Q: What does EV93 give for BaCuP (P6_3/mmc, no. 194)?
A: The calculated electronic band gap is 0.00 eV.

Task: estimate the HISS result for HfTa3C4 (Cmmm).
Answer: calculated electronic band gap 0.00 eV